Computed values

Within LDA, polar orthorhombic HfO₂ (space group 29) with cation-site Ba at 6.25% and compensating O vacancies on 3.12% of the O sublattice (fully relaxed Hf₃₀Ba₂O₆₂ supercell, one special quasi-random structure) (remark: not checked against measurements) is found to have an ε_∞ (mean) of 5.11.
A surface Si atom (bonded to 3 N, and to C of the adsorbate; 1.8 Å below the adsorbate-free surface's top heavy atom) beside reacted 3-hexyne (inserted into a surface Si-N bond) on a-Si₃N₄ with 4.3 NH₂ sites and 4.3 NH sites per nm² of surface (adsorbate coverage of 0.86 per nm²) was studied in r2SCAN on r2SCAN+rVV10 geometries (remark: one small patch, and a learned potential made the glass; the surface is metastable, as it has a lower form; other products may be lower), where its net Bader charge of the silicon atom in the ground state equals 2.98 e and its Bader charge on Si in the core-hole state, including the charge of the hole equals 2.60 e.
Within transition-state theory on r2SCAN+rVV10, the ligand transfer F* + AlCl(CH3)2 → CH3* + AlFCl(CH3), which hands CH3 to a top Ga atom (originally bonded to 3 F and 2 O; already with 1 CH3 in place of as many F) on fluorinated (010)-oriented beta-phase Ga₂O₃, fluorine areal density 11.6×10¹⁴ cm⁻² (1.37 nm² supercell) (remark: this method missed its lab check on barriers; a higher saddle may lie on the way; a lower path may exist; the barrier may be largely the molecule's release from another site; the surface is metastable, as it has a lower form) is found to have a log10 of the first-order rate constant in s⁻¹ for reaction of the adsorbed reactant at 150 °C of -11.9, a log10 of the first-order rate constant in s⁻¹ for reaction of the adsorbed reactant at 250 °C of -7.4 and a log10 of the first-order rate constant in s⁻¹ for reaction of the adsorbed reactant at 350 °C of -4.2.
Within scalar-relativistic r2SCAN, the isolated neutral Ne–Bi diatomic system (head-on approach along the lowest potential curve found, at the stated c.m. energy) (remark: not checked against measurements) is found to have a turning-point distance for a collision energy of 300 eV of 0.776 Å, a turning-point distance for a collision energy of 1000 eV of 0.543 Å and a turning-point distance for a collision energy of 3000 eV of 0.3709 Å.